Calculated properties

Crystal	System	Theory	Remark	Activation energy from the adsorbed reactant [eV]
elementary step Mo(CH2CHCHCH2)(CH2CHCCH2)* + * → Mo(CH2CHCHCH2)* + CH2CHCCH2* on Mo(110)	-	rev-vdW-DF2	this method missed its lab check; the barrier may be far too high, as the path may not begin at the reactant's lowest pose	1.22
the reaction Zn(hfac)* → Zn* + hfac* on Ru(0001)	hfac: hexafluoroacetylacetonate	RPBE//rev-vdW-DF2	the saddle has no imaginary mode on a rigid slab; an earlier saddle may be higher	0.08